Calculated properties

## adsorbate-free Mo(110), O atom (in CO; bonded to C, and to 2 Mo of the surface) of the adsorbed product of the step Ru(dmbd)(CO)3 → Ru(dmbd)(CO)2* + CO* (dmbd = 2,3-dimethylbutadiene), coverage 0.89 per nm²
r2SCAN ΔSCF on r2SCAN+rVV10 geometries results
remark: not checked against measurements; the product may have lower forms
vacuum-referenced O 1s BE shift (WF of the adsorbate-free surface added) from O bound to C in Ru(DMBD)(CO)$_3$ vapor: -2.94 eV
initial-state part of the O 1s shift (relative to O bonded to C in gaseous Ru(dmbd)(CO)3, after adding the adsorbate-free surface's work function): 0.20 eV
final-state (screening) part of the O 1s shift (relative to O bonded to C in gaseous Ru(dmbd)(CO)3, after adding the adsorbate-free surface's work function): -3.14 eV

## cubic RuAl (space group Pm$\bar{3}$m), random distribution of interstitial oxygen, 6.1 per 100 lattice sites
r2SCAN on PBEsol geometries results
rough proportion of the projected density of states (PDOS) at the Fermi energy due to ruthenium: 99 %
rough proportion of the projected density of states (PDOS) at the Fermi energy due to aluminum: 0.0 %
rough proportion of the projected density of states (PDOS) at the Fermi energy due to oxygen: 1 %

## clean ruthenium (0001) surface, reaction Si(nBu)(OH)3 → Si(nBu)(OH)2* + OH* (Si(nBu)(OH)3 = butyltrihydroxysilane), 1.01 nm² cell, gas at 10 Pa
transition-state theory on r2SCAN+rVV10 results
remark: this method missed its lab check on sticking probabilities
log10 of the forward prefactor in s⁻¹ at 250 °C, with the adsorbed state as the initial state: 11.4
log10 k$_{fwd}$ (k$_{fwd}$ in s⁻¹, adsorbed reactant) at 250 °C: 8.8

## cubic Ni$_2$TaGa (space group Fm$\bar{3}$m), r2SCAN structure
LAK results
remark: the lattice has imaginary phonons at 295 K in one or more functionals
Sharvin conductance per unit area through the (001) plane: 0.574 ×10¹⁵ S/m²
Sharvin conductance per unit area through the (110) plane: 0.597 ×10¹⁵ S/m²
Sharvin conductance per unit area through the (111) plane: 0.624 ×10¹⁵ S/m²

## gas-phase dissociation InCl(NMe2)2⁺ → In(NMe2)2 + Cl⁺
ωB97M-V//ωB97X-D3(BJ) results
remark: not checked against measurements
energy of dissociation at 0 K: 9.52 eV

## hydroxylated (0001) surface of wurtzite ZnO with 5.6 bridging OH groups per nm², Cl atom (in AlCl2; bonded to Al) of the adsorbed product of the step O-H* + AlCl3 → O-AlCl2* + HCl, coverage 0.92 per nm²
PBEsol ΔSCF on r2SCAN+rVV10 geometries results
remark: not checked against measurements; the slab has an unscreened polarization field; the product may have lower forms
Cl 2p3/2 XPS chemical shift referenced to the Cl atom bonded to Al in the free AlCl$_3$ molecule: -3.99 eV

## gaseous Os(OH)3, name: trihydroxoosmium
ωB97M-V//ωB97X-D3(BJ) results
remark: a ground state's spin is unsure
Os 5d character of the excess-electron orbital in the relaxed anion: 91 %
O 2p character of the excess-electron orbital in the relaxed anion: 5 %
RMS orbital radius of the additional electron in the relaxed negative ion: 1.2 angstrom

## silanol-terminated SiO$_2$(101) in the α-cristobalite structure, α$_{OH}$ = 4.9 OH/nm² (single silanols only), reaction O-H* + SiMe3(OEt) → O-SiMe3* + EtOH (first ligand exchange), 1.63 nm² cell
r2SCAN+rVV10 results
Si-O bond length of the newly formed bond in the product: 1.67 angstrom

## a-Al$_2$O$_3$ surface covered with fluorine at 7.2 atoms/nm², reaction [C6H7N]* + MoO2Cl2 → [C6H7N]·MoO2Cl2 at a full inhibitor layer of aniline (bound by aniline → aniline*; 0.9 per nm²), 1.11 nm² cell
r2SCAN+rVV10 results
remark: one patch of a glass that a learned potential made; the slab has a lower form
d(Mo–N) of the reacting pair at the TS: 2.83 angstrom
d(N–Al) of the reacting pair at the TS: 2.69 angstrom

## amorphous mixed oxide of indium, gallium and zinc in the atomic proportions 3:1:1, In atom (with a share of the trapped electrons; neighbours O at 2.17, 2.19, 2.22 and 2.28 Å; nearest metal In at 2.80 Å; 1.95 Å from the defect) at an O vacancy (charge 0; the missing O was bonded to 3 In; nearest metals In at 1.7 Å, In at 2.0 Å, In at 2.6 Å, Zn at 3.3 Å and In at 3.6 Å)
LAK on r2SCAN geometries results
remark: such values missed their lab check, which had only other elements; a learned potential made the glass; the sign means little, as η is near 1
C_Q(¹¹⁵In): -135 MHz
asymmetry parameter η of the electric field gradient tensor: 0.83

## substitutional B at the Si site 3.3 Å below the Ni/Si-terminated NiSi(010) surface, axes b < a < c
RPBE on rescaled rev-vdW-DF2 geometries results
remark: the same calculation in rev-vdW-DF2 missed its lab check on pure metals
substitution energy E$_{sub}$ with BH$_3$ gas minus 3/2 H$_2$ as the B reservoir and solid Si as the Si reservoir: 0.42 eV
energy of the impurity at this site relative to the same kind of site 5.0 Å deep (negative means more stable here): 0.05 eV

## amorphous Ga$_2$O$_3$, O atom (bonded to 3 Ga at 1.78 to 1.94 Å), defect-free, quenched sample 3
LAK on r2SCAN geometries results
remark: such values missed their lab check; a learned potential made the glass
electric quadrupole coupling constant C_Q of the O-17 nucleus: 5.77 MHz

## the aqueous cleavage of the Si-H bond of Si(GeH3)3-H (a cluster model of SiGe) by F⁻, 3 further explicit waters, etchant at 1 mol/L, associative path
ωB97M-V/SMD//B3LYP-D4 results
remark: this method missed its lab check
overall free-energy barrier ΔG‡ (25 °C, largest climb from the reactants or any earlier minimum): 128.5 kJ/mol
log10 of the per-bond transition state theory rate in s⁻¹ at 25 °C in 1 M etchant: -9.7
dilute-limit log k at 25 °C (k = second-order Eyring rate constant per bond in M⁻¹ s⁻¹): -9.7

## bare TiN (100) substrate, C atom (bonded to 2 C and O, and to Ti of the surface) of intact adsorbed acetylacetone (enol), coverage 0.86 per nm²
PBEsol ΔSCF on r2SCAN+rVV10 geometries results
remark: not checked against measurements
core-level C 1s binding-energy shift (relative to C bonded to O and 2 C in gaseous Hacac, 1.31, 1.38 and 1.49 Å from its heavy neighbours, after adding the adsorbate-free surface's work function): -4.59 eV

## the gas-phase dissociative ionization e⁻ + GaMe2(SMe) → GaMe(SMe) + CH3⁺ + 2 e⁻
PBE0-D3(BJ)//ωB97X-D3(BJ) results
remark: not checked against measurements
thermodynamic threshold (T = 0 K): 13.06 eV

## 4H-SiC, interstitial O adjacent to a C self-interstitial, 4H polytype, charge +1, Cs symmetry
HSE06 at r2SCAN's lattice results
average distance between the defect C atom and 2 neighboring C atoms: 1.455 angstrom
d(O–C) at the defect: 1.452 angstrom

## solid Fe(C8H14NO)2 (C8H14NO has SMILES CC([O-])=CC(C)=NC(C)C), molecular crystal, space group Iba2, 4 formula units per primitive cell
rev-vdW-DF2 results
crystal density: 1.333 g/cm³
shortest lattice parameter: 10.599 angstrom
middle lattice constant: 15.598 angstrom
longest unit-cell edge: 20.265 angstrom

## gas-phase reaction PCl5 → PCl4 + Cl
a collision-limit estimate on PBE0-D3(BJ) results
remark: not checked against measurements
log10 of an upper bound on the high-pressure rate constant in s⁻¹ at 200 °C: -6.6
log10 of an upper bound on the high-pressure rate constant in s⁻¹ at 300 °C: -2.2
log10 of an upper bound on the high-pressure rate constant in s⁻¹ at 400 °C: 0.8

## 3R-stacked bilayer MoSe$_2$ (AbA BcB), at -4% biaxial strain, sites lettered from the bottom, anions in capitals
HSE06 on r2SCAN+rVV10 geometries results
remark: not checked against measurements
energy difference between the two topmost valence bands at K: 37 meV
ΔV (electrostatic potential averaged over atomic sites, top layer − bottom layer): -31.3 mV

## the aqueous cleavage of the Si-O bond of SiF3-OSi(OH)3 (a cluster model of SiO2) by two HF, 3 further explicit waters, etchant at 1 mol/L, its parts already together, an alternative to the lowest path found, associative path
ωB97M-V/SMD//B3LYP-D4 results
remark: this method missed its lab check
overall free-energy barrier ΔG‡ (25 °C, largest climb from the reactants or any earlier minimum): 39.1 kJ/mol

## second transition state in the aqueous cleavage of the Si-O bond of Si(CH3)(OH)2-OSi(OH)3 (a cluster model of a low-k organosilicate) by HF, 3 further explicit waters, etchant at 1 mol/L, associative path; at this point: Si-O breaks and H transfer
ωB97M-V/SMD//B3LYP-D4 results
bond order (Wiberg) of the Si–O linkage to the departing fragment: 0.41
charge of the central Si in Knizia's intrinsic atomic orbital scheme: 1.83 e
leaving-oxygen IAO charge: -0.96 e

## Ge(111), with one H on each top Ge atom, etch step (*Ge)3GeH + HBr(g) → (*Ge)3GeBr + H2(g) (HBr replacing H), 1.25 nm² cell
HSE06-D3(BJ)//r2SCAN+rVV10 results
remark: its k-points omit Γ, so the gap may be too wide
E$_{LUMO}$ of the reacted slab (E$_{vac}$ = 0, any gas product removed): -3.35 eV

## antipolar orthorhombic (Pbca) HfO2 with Al on 3.12% of the cation sites, Gd on 3.12% of the cation sites and compensating vacancies on 1.56% of the O sites, stress-free, one quasi-random Hf30AlGdO63 cell
r2SCAN+rVV10 results
remark: not checked against measurements
energy relative to the polar orthorhombic Pca2_1 phase: -21.0 meV per formula unit

## Si(111), with one Cl on each top Si atom, etch step (*Si)3SiCl + Cl(g) → (*Si)2SiCl2 + *Si• (Cl• breaking the Si-Si back bond), 1.15 nm² cell
r2SCAN+rVV10 results
remark: its electronic state is in doubt; the etchant has already bound at the start; the saddle may be that of another motion
Si-Cl separation at the saddle point (bond formed in the reaction): 2.41 angstrom
Si-Si interatomic distance at the saddle point, a bond the reaction breaks: 2.41 angstrom
lower bound on ν‡, the imaginary frequency at the saddle point: 102 cm⁻¹